First-principles data

[r2SCAN with spin–orbit coupling] TaVIr2 (space group P4/mmm): V orbital moment for magnetization along the c axis = -0.010 μB
[r2SCAN with spin–orbit coupling] MnPtAuZn (space group P4mm, tetragonal): Mn orbital moment for magnetization along the c axis = 0.025 μB, orbital magnetic moment of manganese with spins along the a axis = 0.011 μB